Computed values

compound  symmetry  case  functional  remark  result
Bi3Te2S  P-3m1  interstitial Se  a hydrogen-like model (on r2SCAN+rVV10's band mass)  a hydrogen-like estimate  HSE06 acceptor ionisation energy of the defect, measured from the top of the valence band 0.00 eV; deepest defect energy level above the VBM or below the CBM, whichever is closer (DFT-HSE06) 0.00 eV
MgPdTe  Pnma, no. 62  -  r²SCAN  -  crystal density 6.67 g cm⁻³; decomposition energy (negative if stable) 107 meV/atom; E_coh 3.37 eV atom⁻¹
PbSnTe2  P4/mmm, no. 123  -  r²SCAN  -  formation enthalpy -0.38 eV atom⁻¹
LiBa4Mo2N7  P2/c, no. 13  -  r²SCAN  -  formation enthalpy -1.04 eV atom⁻¹
Ag3SbS4  Pmn2_1, no. 31  -  HSE  -  formation enthalpy -0.20 eV atom⁻¹
ZrOsP  Pnma, no. 62  -  r²SCAN  -  formation enthalpy -1.03 eV atom⁻¹
Sr2CaTi3O9  P4/mmm, no. 123  -  r2SCAN+rVV10  -  formation enthalpy -3.51 eV atom⁻¹
Sr2SnS4  Ama2, no. 40  -  r2SCAN+rVV10  -  bulk modulus B 38 GPa